{"formula": "TaNbCN", "sg": "R-3m", "case": "(11-20) surface, 6.3 Å film", "xc": "r2SCAN", "work function [eV]": 3.7}